DFT results

Q: What does PBEsol give for TiWS<sub>2</sub>Te<sub>2</sub> in P3m1 (remark: doubtful: it includes the strain energy of another functional's geometry)?
A: The energy of formation is -0.69 eV per atom.